## K2AgPO4 (space group I-42m, no. 121)
PBEsol results
lowest optical phonon at the zone centre (negative if imaginary): 52.52 cm⁻¹
mean electronic relative permittivity: 2.971
long-wavelength refractive index (mean over directions): 1.724
birefringence (extraordinary less ordinary index): -0.106

## inverse Heusler Mn2FeAl (space group F-43m)
HSE06 results
remark: doubtful
lowest optical phonon at the zone centre (negative if imaginary): 157.9 cm⁻¹

## POF (space group Pna21, no. 33)
rVV10 results
lowest optical phonon at the zone centre (negative if imaginary): 30.16 cm⁻¹

## BiTeF (space group P63mc, no. 186), -2% isotropic strain within the (0001) plane
PBEsol results
lowest optical phonon at the zone centre (negative if imaginary): 11.67 cm⁻¹
mean electronic relative permittivity: 9.405
long-wavelength refractive index (mean over directions): 3.067